[r2SCAN+rVV10] Ge in Cmcm: magnetic moment per atom = 0.00 μB/atom
[r2SCAN+rVV10] GeH2TeO6 in P1: average volume per atom = 10.2 Å³/atom
[r2SCAN] hexagonal Ti8VB18 in P6/mmm, O_i: E_bind (single O interstitial) = -2.36 eV, partial atomic volume of a single added O atom = 11.4 Å³, change in total magnetic moment of the cell on adding one O atom = 0.00 Bohr magnetons
[r2SCAN] tetragonal CsY3Ru8Ge4Si2As2 in P4/mmm: mean specific surface energy of the Wulff polyhedron = 0.73 J m⁻², percentage of total facet area from the dominant form in the equilibrium morphology = 71 %, degree of flatness of the equilibrium particle shape = 5.06, elongation of the equilibrium crystal shape = 1, sphericity of the Wulff shape = 0.62, E_form (5 nm NP) = -0.553 eV/atom